{"formula": "orthorhombic Sc2RuIr", "sg": "No. 65", "xc": "vdW-DF3-opt2", "density of states within about 0.4 eV of the Fermi level [states/eV per atom]": 0.516}
{"formula": "tetragonal ordered AlSb0.5As0.5", "sg": "No. 123", "xc": "rev-vdW-DF2", "density of states within about 0.4 eV of the Fermi level [states/eV per atom]": 0.463, "highest zone-centre vibration of the computed cell [cm⁻¹]": 269.3}
{"formula": "tetragonal TaRu3Si2", "sg": "No. 123", "xc": "OFR2", "density of states within about 0.4 eV of the Fermi level [states/eV per atom]": 0.511}
{"formula": "tetragonal ordered Co2Si0.5Ge0.5", "sg": "No. 123", "xc": "HISS", "remark": "doubtful: the cells may be in different spin or electronic states, so their differences needn't come from the stated change", "density of states within about 0.4 eV of the Fermi level [states/eV per atom]": 0.353, "spin polarisation near the Fermi level [%]": -10.75, "largest spin moment on one atom [μB]": 1.983}
{"formula": "orthorhombic LaAu2Zn2", "sg": "No. 69", "xc": "r2SCAN+D3(BJ)-ATM", "density of states within about 0.4 eV of the Fermi level [states/eV per atom]": 0.536}
{"formula": "Hf2TaNbGe2", "sg": "Immm", "xc": "HISS", "density of states within about 0.4 eV of the Fermi level [states/eV per atom]": 0.321}
{"formula": "tetragonal Sc3Ti3Ru2Al4", "sg": "No. 139", "xc": "DFT-PBEsol", "density of states within about 0.4 eV of the Fermi level [states/eV per atom]": 0.788, "shear modulus (Hill average) [GPa]": 51.97, "Young's modulus (Hill average) [GPa]": 136.2, "highest zone-centre vibration of the computed cell [cm⁻¹]": 358.2, "energy of mixing from Sc3RuAl2 and Ti3RuAl2 in the P4/mmm structure [meV/atom]": 19.52, "Poisson's ratio (Hill average)": 0.311}
{"formula": "cubic Ir4Mg3In5", "sg": "No. 215", "xc": "HISS", "density of states within about 0.4 eV of the Fermi level [states/eV per atom]": 0.328}
{"formula": "monoclinic ordered TiSi0.25Ge0.75", "sg": "No. 8", "xc": "DFT (LDA)", "density of states within about 0.4 eV of the Fermi level [states/eV per atom]": 0.474, "energy of mixing from TiSi and TiGe in the Cmcm structure [meV/atom]": 6.517}
{"formula": "rock-salt InP", "xc": "r2SCAN+D4", "density of states within about 0.4 eV of the Fermi level [states/eV per atom]": 0.485}
{"formula": "monoclinic NiPd3Ag", "sg": "No. 15", "xc": "r2SCAN+rVV10", "density of states within about 0.4 eV of the Fermi level [states/eV per atom]": 0.804, "spin polarisation near the Fermi level [%]": -40.97, "largest spin moment on one atom [μB]": 1.156}
{"formula": "monoclinic Ti2ZnN", "sg": "No. 12", "xc": "DFT-PBEsol", "density of states within about 0.4 eV of the Fermi level [states/eV per atom]": 0.594}
{"formula": "tetragonal CoPdPt2Ni4Ge2Si2", "sg": "No. 107", "xc": "DFT (LDA)", "density of states within about 0.4 eV of the Fermi level [states/eV per atom]": 0.392, "energy of mixing from PdPtNi2GeSi and CoPtNi2GeSi in the P4mm structure [meV/atom]": -1.843}
{"formula": "hexagonal ordered NbSe0.75S0.25", "sg": "No. 187", "xc": "DFT-PBEsol", "density of states within about 0.4 eV of the Fermi level [states/eV per atom]": 0.587, "shear modulus (Hill average) [GPa]": 90.29, "Young's modulus (Hill average) [GPa]": 228.3, "elastic constant C11 [GPa]": 242.1, "elastic constant C12 [GPa]": 101.3, "elastic constant C13 [GPa]": 118.1}
{"formula": "orthorhombic CaHf2Ir2", "sg": "No. 69", "xc": "MS1", "density of states within about 0.4 eV of the Fermi level [states/eV per atom]": 0.579}
{"formula": "monoclinic Cr2AlC", "sg": "No. 12", "xc": "DFT-PBEsol", "density of states within about 0.4 eV of the Fermi level [states/eV per atom]": 0.869, "spin polarisation near the Fermi level [%]": -14.60, "largest spin moment on one atom [μB]": 0.551}
{"formula": "orthorhombic SnCGeSi5", "sg": "No. 25", "xc": "DFT-r2SCAN", "density of states within about 0.4 eV of the Fermi level [states/eV per atom]": 0.084, "highest zone-centre vibration of the computed cell [cm⁻¹]": 669.2, "energy of mixing from Sn2GeSi5 and C2GeSi5 in the Pmm2 structure [meV/atom]": 156.3}
{"formula": "monoclinic TiVMoRuN2", "sg": "No. 5", "xc": "optPBE-vdW", "density of states within about 0.4 eV of the Fermi level [states/eV per atom]": 0.682, "energy of mixing from Ti2MoRuN2 and V2MoRuN2 in the Imm2 structure [meV/atom]": -4.924}
{"formula": "orthorhombic SrMgAgSn2", "sg": "No. 22", "xc": "DFT-HSE06", "density of states within about 0.4 eV of the Fermi level [states/eV per atom]": 0.200}
{"formula": "rhombohedral Ge2Si3C2", "sg": "No. 160", "xc": "DFT-r2SCAN", "density of states within about 0.4 eV of the Fermi level [states/eV per atom]": 0.124}
{"formula": "monoclinic LaAgInGa2", "sg": "No. 5", "xc": "DFT-HSE06", "density of states within about 0.4 eV of the Fermi level [states/eV per atom]": 0.233}
{"formula": "monoclinic Ag6In", "sg": "No. 12", "xc": "optB86b-vdW", "density of states within about 0.4 eV of the Fermi level [states/eV per atom]": 0.280}
{"formula": "BaSr3Hg4In4", "sg": "Pm", "xc": "DFT-HSE06", "density of states within about 0.4 eV of the Fermi level [states/eV per atom]": 0.406}
{"formula": "tetragonal Pb3GeTe8", "sg": "No. 89", "xc": "DFT-HSE06", "density of states within about 0.4 eV of the Fermi level [states/eV per atom]": 0.089, "highest zone-centre vibration of the computed cell [cm⁻¹]": 181.3}